r²SCAN on r²SCAN+rVV10 geometries predicts that a Cl atom (bonded to Ta, and to 2 Rh of the surface; one of 2 alike) of intact adsorbed TaCl5 on bare Rh(111) (coverage 1.01 per nm²) has a ground-state q_Bader(Cl) of -0.49 e, a Bader charge on Cl in the core-hole state, including the charge of the hole of -0.03 e and an increase in the adsorbate's Bader electron population with the core hole (an overestimate of the charge transfer) of 0.67.